First-principles data

Compound, Case, Theory, Remark, Shift of the vacuum level by the adsorbate (relative to the adsorbate-free surface) [eV]
"hydroxylated monoclinic HfO2(001), with 7.6 bridging OH per nm²", "reacted acetic acid (split into C2H3O2 (on Hf) and H (on O)), coverage 0.95 per nm²", r2SCAN on r2SCAN+rVV10 geometries, other products may be lower, -0.14
"hydroxylated α-Al2O3(0001), with 15.3 bridging OH per nm²", "adsorbed product of the step O-H* + GaEt3 → O-GaEt2* + C2H6, coverage 0.73 per nm²", r2SCAN on r2SCAN+rVV10 geometries, the product may have lower forms, 0.60
(101) surface of α-cristobalite SiO2 with a single-silanol density of 4.9 nm⁻², "adsorbed product of the step O-H* + AlMe2Cl → O-AlMeCl* + CH4, at a coverage of 0.61/nm²", r2SCAN on r2SCAN+rVV10 geometries, the product may have lower forms, 0.15
H-terminated Si(100)-(2×1) (one H per dimer atom), "adsorbed product of the step Si-H* + HfCp(NMe2)3 → Si-NMe2* + HfH(C5H5)(NMe2)2, at a coverage of 0.85/nm²", r2SCAN on r2SCAN+rVV10 geometries, the product may have lower forms, -0.28